At the r²SCAN+D3(BJ) level, YTaSe3S3 in Pm shows a mixing energy relative to YTaS6 and YTaSe6 in the Pm structure of 20.07 meV per atom.